First-principles data

We ran HISS on H_i defect near the interface of nitrided SiO<sub>2</sub> on the (11-20) face of 4H-SiC (4.9 Å into the amorphous SiO2 from interface 2, bonded to 1 O at charge +1, bonded to 1 Si at charge -1, Fermi level at the VBM of 4H-SiC, against H2 molecules) (remark: one site in one model; not checked against measurements) and found that its formation energy (charge +1) is -0.60 eV and its formation energy (charge 0) is 2.34 eV.
We ran HISS on interstitial oxygen near the interface between amorphous HfO<sub>2</sub> and the underlying amorphous In<sub>3</sub>GaZn<sub>2</sub>O<sub>8</sub> (0.3 Å into the amorphous In3GaZn2O8 from interface 2, bonded to 1 Hf + 1 In + 1 O at charge 0, bonded to 2 Hf + 1 In at charge -2, Fermi level at the VBM of amorphous In3GaZn2O8, against O2 molecules) (remark: one site in one model; not checked against measurements) and found that its formation energy (charge 0) is 0.81 eV.
We ran rev-vdW-DF2 on CHCCHCC adsorbed on Al/Co-terminated CoAl(110) precovered with 14.3 Al per nm² (0.91 nm² cell) (remark: this method missed its lab check on clean surfaces; the surface itself rearranges) and found that its formation energy (against CH4(g) and H2(g)) is 7.29 eV and its change in adsorption energy from the clean surface (positive if weaker) is 1.33 eV.
We ran hybrid DFT (HSE06) on Ga on As's site near the interface of Al2O3 on As-terminated GaAs(001) (6.5 Å into the GaAs from interface 2, the lower As-terminated (001) face of GaAs against Al2O3, at a site bonded to 4 Ga, Fermi level at the VBM of GaAs, against α-Ga and grey As) (remark: one site in one model; not converged with the cell's size; a hybrid's energy for a metal is a doubtful reference; not checked against measurements) and found that its formation energy (charge +1) is 2.47 eV and its formation energy (charge 0) is 2.43 eV.
When CH3NC(CH3)NCH adsorbed on Al-terminated NiAl(100) is calculated with RPBE//rev-vdW-DF2 (remark: the same calculation in rev-vdW-DF2 missed its lab check), the formation energy (against CH4(g), NH3(g) and H2(g)) is 4.72 eV.
When an oxygen vacancy near the a-SiO<sub>2</sub>/β-Ga<sub>2</sub>O<sub>3</sub>(-201) interface (1.7 Å into the β-Ga2O3 from interface 2, at a site bonded to 3 Ga, Fermi level at the VBM of β-Ga2O3, against O2 molecules) is calculated with DFT (r2SCAN) (remark: one site in one model; includes a wider rearrangement of the stack; not checked against measurements), the formation energy (charge +1) is 2.01 eV.
We ran HISS on V_Ga near the interface of Al<sub>2</sub>O<sub>3</sub> with the As-terminated (001) face of In<sub>0.5</sub>Ga<sub>0.5</sub>As (5.4 Å into the In0.5Ga0.5As from interface 1, the upper As-terminated (001) face of In0.5Ga0.5As against Al2O3, at a site bonded to 4 As, Fermi level at the VBM of In0.5Ga0.5As, against α-Ga) (remark: one site in one model; a hybrid's energy for a metal is a doubtful reference; not checked against measurements) and found that its formation energy (charge -2) is 4.85 eV and its formation energy (charge -3) is 5.58 eV.
When interstitial indium near the interface between amorphous Al<sub>2</sub>O<sub>3</sub> and the underlying amorphous InGa<sub>3</sub>Zn<sub>2</sub>O<sub>8</sub> (5.7 Å into the amorphous InGa3Zn2O8 from interface 2, bonded to 6 O at charge +3, bonded to 1 In + 3 O at charge +1, Fermi level at the VBM of amorphous InGa3Zn2O8, against tetragonal In) is calculated with DFT (r2SCAN) (remark: one site in one model; not checked against measurements), the formation energy (charge +1) is -1.38 eV.
We ran optB88-vdW//rev-vdW-DF2 on HCO on acac-precovered Mo(110) (2.3 acac/nm²) (1.75 nm² cell, acac: acetylacetonate) (remark: the same calculation in rev-vdW-DF2 missed its lab check on clean surfaces; the layer rearranges into a higher form than its reference, and a lower one may exist; the layer has a lower arrangement that the search missed) and found that its formation energy (against CH4(g), H2O(g) and H2(g)) is 0.48 eV.
We ran hybrid DFT (HSE06) on substitutional P on an In site near the Al<sub>2</sub>O<sub>3</sub>/InP(001) interface with In-terminated InP (3.0 Å into the InP from interface 1, the upper cation-terminated (001) face of InP against Al2O3, at a site bonded to 4 P, Fermi level at the VBM of InP, against black P and tetragonal In) (remark: one site in one model; a hybrid's energy for a metal is a doubtful reference; not checked against measurements) and found that its formation energy (charge +1) is 1.87 eV.
We ran HISS on interstitial nitrogen near the interface between amorphous Al<sub>2</sub>O<sub>3</sub> and the underlying amorphous InGaZn<sub>4</sub>O<sub>7</sub> (1.7 Å into the amorphous InGaZn4O7 from interface 1, bonded to 1 Al + 2 O at charge +3, bonded to 1 O + 3 Zn at charge -1, Fermi level at the VBM of amorphous InGaZn4O7, against N2 molecules) (remark: one site in one model; not checked against measurements) and found that its formation energy (charge 0) is 3.82 eV and its formation energy (charge -1) is 7.10 eV.
We ran optB88-vdW//rev-vdW-DF2 on an adsorbed oxygen atom on an iridium (211) surface already carrying 1.6 cyclopentadienyl ligands per square nanometer (surface cell area 1.82 nm²) (remark: the same calculation in rev-vdW-DF2 missed its lab check on clean surfaces) and found that its formation energy (against H2O(g) and H2(g)) is -0.25 eV.
When H_i close to the Ge(001)–HfO<sub>2</sub> boundary (3.9 Å into the Ge from interface 1, the upper (001) face of Ge against HfO2, bonded to 1 Ge at charge +1, bonded to 1 Ge at charge -1, Fermi level at the VBM of Ge, against H2 molecules) is calculated with hybrid DFT (HSE06) (remark: one site in one model; includes a wider rearrangement of the stack; not converged with the cell's size; its depth differs with its charge; not checked against measurements), the formation energy (charge +1) is -1.46 eV.
We ran rev-vdW-DF2 on Co/Si-terminated CoSi<sub>2</sub>(110) with adsorbed Co(CH<sub>2</sub>CHCH) (remark: this method missed its lab check; some starts fell apart, so it may be short-lived) and found that its formation energy (against Co(s), CH4(g) and H2(g)) is 1.79 eV.
We ran HISS on substitutional F on the O site in amorphous Ga-Zn-O (Ga:Zn = 2:1) (relative to half a molecule each of F<sub>2</sub> and O<sub>2</sub>, electron chemical potential at the CBM, O site with original nearest neighbours Ga at 1.80, 1.84 Å and Zn at 2.13 Å) (remark: a learned potential made the glass; not checked against measurements; one site in one model) and found that its formation energy (charge +1) is -0.11 eV.
We ran HISS on the O interstitial near the interfaces of a HfO<sub>2</sub>/SiO<sub>2</sub>/Si(001) gate stack (1.6 Å into the amorphous HfO2 from interface 2, the first interface of SiO2 with HfO2, bonded to 4 Hf at charge -2, Fermi level at the VBM of Si, against O2 molecules) (remark: one site in one model; not checked against measurements) and found that its formation energy (charge -2) is -2.14 eV.
When NH<sub>2</sub> adsorbed on Si-terminated NbSi<sub>2</sub>(10-12) precovered with 5.9 N per nm² (surface cell area 1.53 nm²) is calculated with rev-vdW-DF2 (remark: this method missed its lab check on clean surfaces; the surface itself rearranges; the layer has a lower arrangement that the search missed), the formation energy (against NH3(g) and H2(g)) is -1.21 eV and the change in adsorption energy from the clean surface (positive if weaker) is 0.06 eV.
When an N vacancy near the interface of SiO2 on the polar faces of Al0.25Ga0.75N (3.2 Å into the Al0.25Ga0.75N from interface 2, the N face, (000-1), of Al0.25Ga0.75N against SiO2, at a site bonded to 2 Al + 2 Ga, Fermi level at the VBM of Al0.25Ga0.75N, against N2 molecules) is calculated with DFT (r2SCAN) (remark: one site in one model; includes a wider rearrangement of the stack; not checked against measurements), the formation energy (charge +3) is 0.26 eV and the formation energy (charge +2) is 0.93 eV.
When interstitial O in amorphous InGaZnO4 (cooled at 3 K/ps) (at a site where it rests at charge 0 as a peroxide ion, with O bonded to In at 2.19 Å, In at 2.22 Å, Zn at 2.26 Å, and O bonded to Ga at 2.10 Å, Zn at 2.11 Å, Fermi level at the conduction band minimum, against ½O2) is calculated with hybrid DFT (HSE06) (remark: a learned potential made the glass; not checked against measurements, and a related check on crystals missed; one site in one model), the formation energy (charge -2) is -1.39 eV.
When Al/Ru-terminated RuAl(110) with adsorbed CH<sub>2</sub>C(C)CH is calculated with rev-vdW-DF2 (remark: this method missed its lab check), the formation energy (against CH4(g) and H2(g)) is 4.61 eV.
When H/MoSi<sub>2</sub>(112) (tetragonal, Si termination, I precoverage 5.6 nm⁻²) (surface cell area 1.24 nm²) is calculated with rev-vdW-DF2 (remark: this method missed its lab check on clean surfaces; the surface itself rearranges; the search may have missed a lower arrangement of the layer), the formation energy (against H2(g)) is -0.20 eV and the change in adsorption energy from the clean surface (positive if weaker) is 0.33 eV.
We ran RPBE//rev-vdW-DF2 on CH<sub>2</sub>OH on acac-precovered Rh(111) (1.3 acac/nm²) (1.57 nm² cell, acac: acetylacetonate) (remark: the same calculation in rev-vdW-DF2 missed its lab check on clean surfaces) and found that its formation energy (against CH4(g), H2O(g) and H2(g)) is 1.77 eV.
We ran HISS on interstitial H near the interface of orthorhombic HfO2(100) on amorphous Al2O3 (3.6 Å into the amorphous Al2O3 from interface 1, bonded to 1 O at charge +1, bonded to 2 Al at charge -1, Fermi level at the VBM of orthorhombic HfO2, against H2 molecules) (remark: one site in one model; not checked against measurements) and found that its formation energy (charge 0) is 2.62 eV and its formation energy (charge -1) is 5.65 eV.
When an O vacancy near the interface of SiO<sub>2</sub> on relaxed Si<sub>0.25</sub>Ge<sub>0.75</sub>(001) (3.1 Å inside amorphous SiO<sub>2</sub> from interface 1, site coordinated by 2 Si, Fermi level at the valence band maximum of Si<sub>0.25</sub>Ge<sub>0.75</sub>, relative to O<sub>2</sub> molecules) is calculated with DFT (r2SCAN) (remark: one site in one model; not converged with the cell's size; not checked against measurements), the formation energy (charge +2) is 9.55 eV and the formation energy (charge +1) is 8.56 eV.
When cyclo[C(CHC)CCHCHCH]* on Al-terminated Ni<sub>2</sub>Al<sub>3</sub>(10-11) is calculated with optB88-vdW//rev-vdW-DF2 (remark: the same calculation in rev-vdW-DF2 missed its lab check), the formation energy (against CH4(g) and H2(g)) is 7.24 eV.
We ran hybrid DFT (HSE06) on interstitial oxygen near the interface between amorphous HfO<sub>2</sub> and the underlying amorphous InGa<sub>3</sub>Zn<sub>2</sub>O<sub>8</sub> (d = 3.4 Å into a-HfO<sub>2</sub> (interface 2), coordination 2 Hf + 1 O for charge +2 and 3 Hf for charge -2, Fermi level at the a-InGa<sub>3</sub>Zn<sub>2</sub>O<sub>8</sub> valence-band maximum, μ from O<sub>2</sub> molecules) (remark: one site in one model; not checked against measurements) and found that its formation energy (charge 0) is 1.06 eV.
We ran optB88-vdW//rev-vdW-DF2 on cyclo[CH<sub>2</sub>CHCHCHCHCH] coadsorbed with 5.9 preadsorbed Cl atoms per nm² on Ru(0001) (surface cell area 1.02 nm²) (remark: the same calculation in rev-vdW-DF2 missed its lab check on clean surfaces) and found that its formation energy (against CH4(g) and H2(g)) is 5.41 eV and its change in adsorption energy from the clean surface (positive if weaker) is 1.36 eV.
When interstitial Cl in amorphous In-Ga-Zn oxide (In:Ga:Zn = 5:1:6) (at a site where it rests at charge -1 as a chloride ion, with Cl bonded to Zn at 2.45 Å, Zn at 2.53 Å, In at 2.63 Å, In at 2.75 Å, Fermi level at the conduction band minimum, against ½Cl2) is calculated with HISS (remark: a learned potential made the glass; not checked against measurements; one site in one model), the formation energy (charge -1) is -0.65 eV.
When Hf(HN(CH3)2)(N(CH3)2)(NH2) adsorbed on Hf/N-terminated HfN(100) is calculated with r2SCAN+rVV10//rev-vdW-DF2 (remark: the same calculation in rev-vdW-DF2 missed its lab check), the formation energy (against Hf(s), CH4(g), NH3(g) and H2(g)) is 0.19 eV.
We ran rev-vdW-DF2 on CF3C(O)CC(CF)O adsorbed on Al/Cu-terminated θ-CuAl2(101) (remark: this method missed its lab check) and found that its formation energy (against H2O(g), CH4(g), HF(g) and H2(g)) is 8.52 eV.